{"formula": "Ge2 In1 La2", "sg": "P4/mbm", "xc": "DFT (r2SCAN)", "elastic stiffness C11 [GPa]": 85.0, "elastic stiffness C12 [GPa]": 37.6, "elastic stiffness C13 [GPa]": 49.5, "elastic stiffness C33 [GPa]": 118, "elastic stiffness C44 [GPa]": 49.6, "elastic stiffness C66 [GPa]": 34.0}
{"formula": "Ba4 Br3 Ge1", "sg": "P2/c", "xc": "r²SCAN+rVV10", "elastic stiffness C11 [GPa]": 42.4, "elastic stiffness C12 [GPa]": 13.2, "elastic stiffness C13 [GPa]": 21.4, "elastic stiffness C22 [GPa]": 44.6, "elastic stiffness C23 [GPa]": 20.5, "elastic stiffness C33 [GPa]": 39.8}
{"formula": "SrMg3Al8", "sg": "P3m1", "xc": "DFT (r2SCAN)", "elastic stiffness C11 [GPa]": 103, "elastic stiffness C12 [GPa]": 51.0, "elastic stiffness C13 [GPa]": 36.9, "elastic stiffness C33 [GPa]": 96.3, "elastic stiffness C44 [GPa]": 30.6, "elastic stiffness C14 [GPa]": 2.5}
{"formula": "Sc4RhPd2Ag", "sg": "R-3m", "xc": "DFT (r2SCAN)", "elastic stiffness C11 [GPa]": 173, "elastic stiffness C12 [GPa]": 91.6, "elastic stiffness C13 [GPa]": 85.9, "elastic stiffness C33 [GPa]": 172, "elastic stiffness C44 [GPa]": 43.8, "elastic stiffness C14 [GPa]": -2.6}
{"formula": "Mn2 V3 W1", "sg": "P4/mmm", "xc": "DFT (r2SCAN)", "elastic stiffness C11 [GPa]": 272, "elastic stiffness C12 [GPa]": 40.6, "elastic stiffness C13 [GPa]": 57.9, "elastic stiffness C33 [GPa]": 298, "elastic stiffness C44 [GPa]": 94.7, "elastic stiffness C66 [GPa]": 97.3}
{"formula": "Al8 Pd2 Zn1", "sg": "C2/m", "xc": "DFT (r2SCAN)", "elastic stiffness C11 [GPa]": 198, "elastic stiffness C12 [GPa]": 77.4, "elastic stiffness C13 [GPa]": 67.5, "elastic stiffness C22 [GPa]": 148, "elastic stiffness C23 [GPa]": 74.8, "elastic stiffness C33 [GPa]": 210}
{"formula": "Ca2 F8 Mo1", "sg": "C2/m", "xc": "r²SCAN+U", "elastic stiffness C11 [GPa]": 74.9, "elastic stiffness C12 [GPa]": 33.2, "elastic stiffness C13 [GPa]": 30.6, "elastic stiffness C22 [GPa]": 145, "elastic stiffness C23 [GPa]": 16.1, "elastic stiffness C33 [GPa]": 43.3}
{"formula": "Al5 Cu1 Te8", "sg": "P-42m", "xc": "r²SCAN+rVV10", "elastic stiffness C11 [GPa]": 57.8, "elastic stiffness C12 [GPa]": 33.4, "elastic stiffness C13 [GPa]": 27.4, "elastic stiffness C33 [GPa]": 57.3, "elastic stiffness C44 [GPa]": 28.6, "elastic stiffness C66 [GPa]": 35.1}